DFT results

SiC (P6<sub>3</sub>mc), tin occupying the silicon site at a single Shockley fault with (3,1) stacking on the (0001) plane, 4H polytype, Zhdanov notation read towards the Si face, charge state 0 by r2SCAN (VASP) => relaxation volume Ω<sub>rel</sub> in the bulk-like region distant from the fault 9.7 Å3
reaction Ru(dmpd)2* → Ru(dmpd)* + dmpd* on Ru(0001), dmpd: 2,4-dimethylpentadienyl by r2SCAN+rVV10//rev-vdW-DF2 (remark: this method puts whole depositions too far uphill) => reaction energy at infinite separation of the adsorbed species -3.75 eV
amorphous SiO<sub>2</sub> with 4.1 OH/nm², reaction O-H* + ZnEt2 → O-ZnEt* + C2H6 (ZnEt2 = diethylzinc) at a full inhibitor layer of (dimethylamino)trimethylsilane (bound by SiMe3(NMe2) + H* → SiC3H9* + C2H7N; 2.8 per nm²), less one molecule per cell,, in-plane cell area 1.45 nm², pressure of the gas 10 Pa by transition-state theory on r2SCAN+rVV10 (remark: not checked against measurements; one patch of a glass that a learned potential made; the slab has a lower form; with estimated vibrations) => Arrhenius E<sub>a</sub> of the reaction from the adsorbed state at 250 °C 0.83 eV, base-10 logarithm of the Arrhenius A factor for reaction from the adsorbed precursor state in s⁻¹ at 250 °C 12.2, lg(k/s⁻¹) for the reaction starting from the adsorbed state, 250 °C 4.2, log k<sub>b</sub> (base 10, backward reaction, s⁻¹) at 250 °C -4.6, activation energy from the local Arrhenius slope for gaseous product desorption at 250 °C 0.32 eV, log10(ν<sub>des</sub> / s⁻¹) of the gaseous product at 250 °C 14.5
amorphous InGaZnO4 (cooled at 3 K/ps), O atom (bonded to 1 In, 1 Ga and 2 Zn at 1.90 to 2.30 Å), defect-free, quenched sample 3 by HSE06 on r2SCAN geometries (remark: such values missed their lab check; a learned potential made the glass) => oxygen-17 quadrupolar coupling C_Q -3.35 MHz
β-Si<sub>3</sub>N<sub>4</sub>(0001) surface with 6.0 NH<sub>2</sub> and 6.0 NH groups per nm², C atom (in C7H13N2Zr; bonded to 3 H and N; one of 2 alike) of the adsorbed product of the step N-Zr(C5H5)(NMe2)2* + NH3 → N-Zr(C5H5)(NH2)(NMe2)* + HNMe2 (earlier: ZrCp(NMe2)3 binds at N-H and loses NMe2 as HNMe2), areal coverage of 0.67 per square nanometer by r2SCAN ΔSCF on r2SCAN+rVV10 geometries (remark: its lab check passed, but had no case like this; the product may have lower forms) => C 1s core ionization energy (relative to the vacuum level of the surface with no adsorbate, calibrated using one experimental peak) 289.72 eV
one Ru atom on a perfect, vacancy-free 1H-WSe<sub>2</sub> ML sheet (freestanding), adsorption site, 81-atom periodic sheet by r2SCAN+rVV10 => E<sub>HOMO</sub> − E<sub>vac</sub> (atom side) -4.79 eV, E<sub>LUMO</sub> vs. vacuum level on the side with the atom -3.89 eV
rutile GeO2 (P42/mnm), N on O's site, charge +2, spin 1/2, about C1 symmetry, nucleus: O with 3 Ge at 1.89 to 1.92 Å, 2.34 Å from the atom with the most spin by r2SCAN on HSE06 geometries (remark: this charge is never the stable one; in a test radical the isotropic part was over 25% off the all-electron value) => isotropic hyperfine interaction with the oxygen-17 nucleus -15.9 MHz, anisotropic part b of the ¹⁷O hyperfine interaction (A∥ = a<sub>iso</sub> + 2b) -16.6 MHz
wurtzite AlN co-doped with Mg (16.7% of cation sites) and Zr (16.7% of cation sites), (0001) film, -3% biaxial strain, one Al<sub>32</sub>Mg<sub>8</sub>Zr<sub>8</sub>N<sub>48</sub> SQS by DFT (PBEsol) (remark: not checked against measurements) => lattice parameter a 3.153 Å, unit-cell edge c 5.187 Å
monoclinic Ga<sub>2</sub>O<sub>3</sub>, germanium–oxygen complex (Ge<sub>Ga</sub>–O<sub>i</sub>), ground-state configuration in each charge state by HSE06 hybrid DFT (remark: the pair may not be bound; the supercell may bias an open shell's anisotropy; not checked against measurements) => ∂E^f/∂ε<sub>biax</sub>, (001) plane, tensile ε > 0, q = +2, E<sub>F</sub> = VBM -136 meV/%, strain sensitivity of the charged-state formation energy at the VBM, q = +2, uniaxial tensile stress along [100], signed per unit tensile strain -18 meV/%
aqueous [Fe(C2O4)2(H2O)2]⁻, octahedral, sextet, ligand bound by 4 carboxyl O; ligand, in any protonation state: oxalate by ωB97M-V/SMD//B3LYP-D4 with no outer waters => minimum Wiberg bond order between Fe and a carboxyl O of the ligand 0.30, highest Fe–O(carboxyl) Wiberg bond order 0.34, Fe–OH2 Wiberg bond index 0.19
bare anatase TiO2(101), Cl atom (in Cl2Hf; bonded to Hf) of the adsorbed product of the step HfCl3* → HfCl2* + Cl* (earlier: HfCl4 dissociates at its bond to Cl), coverage 0.86 per nm² by HSE06 ΔSCF on r2SCAN+rVV10 geometries (remark: its lab check passed, but had no case like this; the product may have lower forms) => Cl 2p3/2 core ionization energy (relative to the vacuum level of the surface with no adsorbate, calibrated using one experimental peak) 203.96 eV
Mo(110) (clean surface), C atom (bonded to O and 2 C, and to 2 Mo of the surface) of intact adsorbed acetylacetone (enol), areal coverage of 0.89 per square nanometer by r2SCAN+rVV10 => C–O bond length 1.45 Å, minimum bond distance r<sub>min</sub>(C–C) 1.46 Å, largest bond length d(C–C) 1.50 Å, d<sub>min</sub>(C_ads–Mo_surf) 2.40 Å, max. C-Mo bond length (adsorbate-substrate) 2.52 Å, height relative to the topmost heavy atom of the surface before adsorption 2.0 Å
4-formula-unit SrTiO<sub>3</sub> perovskite supercell with 1 Ba substituted for Sr, (111) film at -2% biaxial strain, space group Pm, pseudocubic axes a ≤ b ≤ c, single domain at 0 K and fixed strain by DFT-LDA (remark: the same calculation in r2SCAN+rVV10 missed its lab check; functionals disagree on how polar it is; for one orientation of the dopants; the cell is polar, so this may be a frozen ferroelectric's response; r2SCAN+rVV10 missed a lab check of how strain shifts anatase's soft mode; omits the quantum motion that keeps real SrTiO3 non-polar) => through-thickness polarization induced by a 1 MV/cm field (polarity with the stronger response) 27.15 μC cm⁻², out-of-plane W<sub>st</sub> at 1 MV/cm (softer field polarity) 10.35 J/cm³
removal of PF<sub>3</sub> from gaseous RuH(PF<sub>3</sub>)<sub>2</sub> to leave RuH(PF<sub>3</sub>) by r2SCAN-D4//ωB97X-D3(BJ) (remark: not checked against measurements) => bond cleavage energy at 0 K 1.85 eV
phosphorus-doped oxide (PSG) with 1 P per 8 Si (Si<sub>32</sub>P<sub>4</sub>O<sub>74</sub> cell), one CO molecule, lowest-energy interstitial site of one cell, centre 2.93 Å from the nearest pristine host atom, shortest contact with the host C···O 2.82 Å, static configuration by r2SCAN+rVV10 (remark: the glass is a bond-switching model) => highest harmonic frequency of the guest (host atoms fixed) 2180 1/cm, rigid-host harmonic frequency ω of guest mode 2 (in descending order of frequency) 200 1/cm, 3rd highest harmonic frequency of the guest (host atoms fixed) 150 1/cm, 4th highest harmonic normal-mode frequency of the gas species with the glass network fixed 120 1/cm, 5th highest harmonic normal-mode frequency of the gas species with the glass network fixed 100 1/cm, 6th highest harmonic normal-mode frequency of the gas species with the glass network fixed 60 1/cm
reaction SiBr2Cl* → SiBrCl* + Br* on Si-terminated ZrSi2(021) (axes c < a < b) by harmonic transition-state theory on optB88-vdW//rev-vdW-DF2 (remark: the same calculation in rev-vdW-DF2 missed its lab check on barriers) => log₁₀ of the forward rate constant k<sub>f</sub> (s⁻¹) at 200 °C 10.8, log₁₀ of the forward rate constant k<sub>f</sub> (s⁻¹) at 300 °C 11.0, log₁₀ of the forward rate constant k<sub>f</sub> (s⁻¹) at 400 °C 11.3, log10 of the backward rate constant in site⁻¹ s⁻¹ at 300 °C and unit coverages 4.7
bare W(110) slab, reaction OctSH → C8H17S* + H* (by C-H scission; OctSH = 1-octanethiol), supercell area of 1.48 nm² by r2SCAN+rVV10 (remark: crowded by its periodic images) => C–H separation at the saddle point for the bond that breaks 1.54 Å, lower bound on the saddle-point imaginary frequency 1138 1/cm
reaction TiSi2(s) + SiH3N(CH3)2(g) → 2 SiC(s) + TiN(s) + Si(s) + 9/2 H2(g) by optB88-vdW//rev-vdW-DF2 (remark: not checked against measurements) => electronic reaction energy ΔE<sub>r</sub> -2.63 eV, Gibbs free energy of reaction at 200 °C and 1 bar partial pressure of each gas -4.92 eV, Gibbs free energy of reaction at 300 °C and 1 bar partial pressure of each gas -5.25 eV, Gibbs free energy of reaction at 400 °C and 1 bar partial pressure of each gas -5.58 eV
wurtzite Al<sub>0.67</sub>Sc<sub>0.33</sub>N alloyed with Ga at 8.33% of the cation sites, (0001) thin film, in-plane biaxial strain -1%, one Al<sub>28</sub>Sc<sub>16</sub>Ga<sub>4</sub>N<sub>48</sub> quasirandom supercell, homogeneous ferroelectric switching along the path through the planar h-BN-like configuration by r2SCAN+rVV10 => c-axis spontaneous polarization, half the polarization change on switching 117.9 μC cm⁻², mean anion displacement relative to the cations 1.136 Å, Z* of an anion averaged over its travel -2.98 e
hexagonal BN, hydrogen–hydrogen complex (H<sub>i</sub>–H<sub>i</sub>), at the measured lattice, charge +1, spin 1/2, about Cs symmetry, nucleus: B with 3 N at 1.44 to 1.45 Å, 3.03 Å from the atom with the most spin, mean of 2 alike by HSE06 hybrid DFT (remark: this charge is never the stable one) => boron-11 quadrupole coupling constant (QCC) 3.66 MHz, η<sub>Q</sub> 0.09, N↑ − N↓ in the atom's Voronoi cell 0.002 electrons, s-orbital spin population in the atom's PAW sphere -0.001 electrons, p contribution to the site's PAW-sphere spin magnetisation -0.003 electrons
gaseous SiCl2(PH3)⁺, doublet, cation of: dichloro(phosphine)silicon by ωB97X-D3(BJ) => Hirshfeld atomic charge of Si 0.37 e, Hirshfeld (stockholder) charge of each Cl atom 0.01 e, Hirshfeld charge on PH3 0.61 e, Hirshfeld spin population on the Si atom 0.65, Hirshfeld spin population on each Cl atom 0.11, Hirshfeld ρ<sub>spin</sub>(PH₃) 0.12
gas-phase dissociation Zn(CH2tBu)Cl → ZnCl + CH2tBu by PBE0-D3(BJ)//ωB97X-D3(BJ) (remark: not checked against measurements) => bond cleavage energy at 0 K 2.97 eV
gaseous bis(1-dimethylamino-2-methyl-2-propoxo)germanium (Ge(dmamp)2), C atom (bonded to 2 H, N and C; C-N 1.46 Å, C-C 1.54 Å), in the isolated-molecule limit by r2SCAN on r2SCAN+rVV10 geometries => Bader charge on C in the ground state 0.36 e, Bader charge of C with the core hole (hole charge included) -0.73 e
gaseous CuHF⁻, singlet, anion of: fluorohydridocopper by ωB97X-D3(BJ) => harmonic vibrational wavenumber (mode 1 of 4, in increasing order) 485 1/cm, harmonic vibrational wavenumber (mode 2 of 4, in increasing order) 492 1/cm, harmonic vibrational wavenumber (mode 3 of 4, in increasing order) 495 1/cm, harmonic vibrational wavenumber (mode 4 of 4, in increasing order) 1730 1/cm
porous organosilicate glass (SiCOH) with two methyl groups to three Si (modelled as Si27C18O45H54), one Cl2 molecule, at one cell's bottleneck, centred 2.9 Å from the nearest atom of the undisturbed glass, closest contact Cl to H 3.04 Å by r2SCAN on r2SCAN+rVV10 geometries (remark: not checked against measurements; the glass is a bond-switching model; for the intact gas, which may also react with the glass; what the saddle joins is unconfirmed; one of the path's saddles is unconfirmed, so the barrier may be too low; the top is approximate, as no saddle converged) => E<sub>TS</sub> − E<sub>gas</sub> for permeation (TS: highest point of the easiest path through the glass, gas: free-gas reference state) -0.08 eV, activation energy for diffusion, from the most stable site to the top of the easiest path through the glass 0.11 eV
wurtzite ZnO, phosphorus in an interstitial position (P<sub>i</sub>) by HSE06 hybrid DFT (remark: a lower state may be missing; this method missed its lab check) => lowest stable charge state 0.00 e
H in place of O at the 180° domain wall on (010) in polar orthorhombic (Pca21) HfO2, with the tetragonal pattern kept and the polar layers in register, charge +1, defect at (0.25, 0.25, 0.25) of the non-polar parent's cell, 4-fold O site, one defect per 53 Å² of wall by r2SCAN+rVV10 => shortest H bond length at the most stable site at the domain wall 2.02 Å, net atomic charge of H from Bader analysis, most stable site at the DW -0.64 e, shortest bond length of H in the energetically favored domain 2.10 Å, AIM charge of H (Bader partitioning) in the domain of lowest energy -0.65 e
the reaction BOC(CH3)(CHC(CH3)(O))* → acac* + B* on Rh(111), acac: acetylacetonate by r2SCAN+rVV10//rev-vdW-DF2 (remark: the same calculation in rev-vdW-DF2 missed its lab check; a much lower path may exist; the slab's lower magnetic state isn't used) => activation energy (E<sub>a</sub>) relative to the adsorbed reactant state 1.57 eV
TaRhGe (Pnma), r²SCAN geometry, b < a < c setting by r2SCAN meta-GGA => (ρ₀λ)_a, constant mean free path 65.4 ×10⁻¹⁶ Ω m², ρ₀λ product along b (constant mean free path approximation) 54.6 ×10⁻¹⁶ Ω m², ρ₀λ product along c (constant mean free path approximation) 75.2 ×10⁻¹⁶ Ω m², constant-mean-free-path ρλ (harmonic mean over the three principal axes) 64.0 ×10⁻¹⁶ Ω m²
non-crystalline Al<sub>2</sub>SiO<sub>5</sub>, one H2 molecule, diffusion bottleneck of a single cell, in an Al2Si3O5 ring, centered 1.64 Å from the closest atom of the guest-free glass, closest contact d(H–O) = 2.00 Å by r2SCAN on r2SCAN+rVV10 geometries (remark: not checked against measurements; a learned potential made the glass) => E<sub>TS</sub> − E<sub>gas</sub> for permeation (TS: highest point of the easiest path through the glass, gas: free-gas reference state) 1.41 eV, activation energy for diffusion, from the most stable site to the top of the easiest path through the glass 1.26 eV
rearranged form of bare monoclinic HfO2(001), after replacing 11.4 O per nm² by S, reaction O(surface) + 1/2 S2(g) → S(surface) + 1/2 O2(g), 1.05 nm² cell by HSE06//r2SCAN+rVV10 (remark: not checked against measurements; a rebuilt layer, which a real surface needn't reach) => average reaction energy from zero to this coverage 2.03 eV
CaF2 (Fm-3m), Na on Ca's site, in its lowest form at each charge by DD-r2SCAN (remark: not checked against measurements) => triply degenerate eigenvalue of the elastic dipole tensor (q = -1, E<sub>F</sub> = E<sub>v</sub>, > 0 for dilatation of the crystal) 2.1 eV